According to PBE+D3(BJ), W3MoSe4Te4 [Pmm2] (+2% uniaxial strain along [001]) has an average volume per atom of 22 Å3/atom.
At the SevenNet-0 (machine-learned potential) level, Pb2ZrTiO6 [Fm-3m] shows an average volume per atom of 14 Å3/atom.